Calculated properties

Q: What does r2SCAN+rVV10+SOC give for Ag substituting for In in Hf2Nb2In [I4/mmm] (1 in 5)?
A: The density of states within about 0.4 eV of the Fermi level is 0.874 states/eV per atom.

Q: What does GW (G0W0 from HSE06) give for SnSiN2 [Ima2]?
A: The computed band gap is 1.42 eV.